First-principles data

HSE06 predicts that a tin substitutional on arsenic (SnAs) (6-fold site) in BaAs<sub>2</sub>O<sub>6</sub> (C2/c) (1 in every 8 substituted) has a computed largest gap near E<sub>F</sub> of 4.601 eV, a computed energy gap between occupied and unoccupied states of 0.000 eV, a total magnetization of the cell of 1 Bohr magnetons and a maximum site-projected spin moment of 0.137 Bohr magnetons.
HSE06 predicts that a germanium substitutional on gallium (GeGa) (site 1 of 2) in Ga<sub>4</sub>BaO<sub>7</sub> (Pmn2<sub>1</sub>) (12.5% Ge doping) has a computed largest gap near E<sub>F</sub> of 3.820 eV and a computed energy gap between occupied and unoccupied states of 0.000 eV.